Li$_{2}$CaBaP$_{2}$ (space group P$\bar{3}$m1) by PET-MAD-S 1.6 (machine-learned potential) (remark: without LO-TO splitting) -> top zone-centre optical mode 407 cm-1